SrZn2P2 (P-3m1)
functional: DFT (r2SCAN)
ρ: 4.55 g/cm^3
energy relative to the most stable decomposition products: -98 meV per atom
crystal binding energy relative to isolated atoms: 3.14 eV atom⁻¹

Fe2Th (Fd-3m)
functional: DFT (r2SCAN)
ρ: 10.94 g/cm^3
energy relative to the most stable decomposition products: 117 meV per atom
crystal binding energy relative to isolated atoms: 4.97 eV atom⁻¹
total density of states (TDOS) at E_F: 1.21 per eV per atom